First-principles data

With r2SCAN+U, we obtain for AgCuZnF₆ [C2/c] an average atomic basin volume of silver from Bader analysis of 15.8 Å^3, an average atomic basin volume of copper from Bader analysis of 8.9 Å^3, an average atomic basin volume of zinc from Bader analysis of 8.5 Å^3 and an average atomic basin volume of fluorine from Bader analysis of 13.5 Å^3.